DFT results

Crystal, Symmetry, System, Theory, Remark, Isotropic ⁶⁷Zn hyperfine coupling a [MHz], Axial ⁶⁷Zn hyperfine coupling b (A∥ = a + 2b) [MHz]
wurtzite zinc monoxide, No. 186, "S_O–Vac_O, charge +1, spin 1/2, about Cs symmetry, nucleus: Zn with 3 O at 1.91 to 1.94 Å, 3.51 Å from the atom with the most spin", PBEsol on HSE06 geometries, this charge is never the stable one; the isotropic part lacks core polarization, 15.3, 2.14